When Sm2C3N6 (space group #167) is calculated with HSE06 hybrid DFT (remark: 4f levels left out), the calculated energy gap is 5.00 eV.
We ran HSE06 hybrid DFT on HfZrO4 (space group P21/c) and found that its calculated energy gap is 5.37 eV.
When SnIn2CdAs4 (space group #121) is calculated with HSE06 hybrid DFT, the calculated energy gap is 0.34 eV.
When Al4SnO8 (space group C2/m) is calculated with r2SCAN meta-GGA, the calculated energy gap is 4.38 eV.